With optB88-vdW, we obtain for a sheet of ZrTiS$_{2}$Se$_{2}$ [Pm] (2 layers thick) an energy of cleavage of 0.4 J m⁻².